Simulation summary

Compound & Space group & Method & net magnetic moment μ [μB/atom] \\
\hline
Ga$_{3}$FeMg$_{2}$ & P6$_{3}$/mmc, hexagonal & PBEsol+SOC & 0.15 \\